Calculated properties

| Crystal | Symmetry | Case | Theory | Isomer shift at Ru nuclei with respect to a metallic Ru absorber [mm/s] | e²qQ for Ru [mm/s] | Vzz at the Ru nucleus [×10²¹ V/m²] | (Vxx − Vyy)/Vzz at the Ru site |
|---|---|---|---|---|---|---|---|
| Fe4RuIr3 | I4/mmm | 99Ru Mössbauer spectrum | r2SCAN | -0.24 | 0.01 | 0.093 | 0.00 |
| Sc4RuIn3 | P4/mmm | 99Ru Mössbauer spectroscopy | r2SCAN | -0.06 | 0.51 | 6.57 | 0.00 |
| La2NiRu | P2_1/m | 99Ru Mössbauer spectroscopy | r2SCAN | 0.09 | 0.46 | 5.98 | 0.87 |
| RuIrGa2 | P4/mmm | 99Ru Mössbauer spectroscopy | r2SCAN | -0.64 | -0.33 | -4.30 | 0.00 |